Computed values

tantalum heminitride (Ta₂N) (space group P3̄1m), interstitial carbon (Cᵢ), ground-state site, C displaces host N from its site, 6-fold Ta coordination, ejected N off the lattice by r2SCAN → nearest C–Ta separation 2.15 Å, off-centre distance of carbon from the closest ideal nitrogen site (vacated) 0.02 Å